compound & symmetry & case & theory & remark & result \\
\hline
Cd5S3Te2 & Cm & P substituting for S (site 2 of 3), 1 in 9 & HSE & doubtful: the k-mesh, or the interpolation on it, may be too coarse & cell spin magnetic moment 0.000 μ_B \\
Rb2CuBr3 & Pnma & neutral Br vacancy (site 2 of 3), 48-atom cell & r²SCAN & doubtful: the cell, or its vacuum, may be too small for this result & avg. 1NN radial relaxation around the defect (+ outward, − inward) 1.138 angstrom; max. displacement of host atoms 1.139 angstrom \\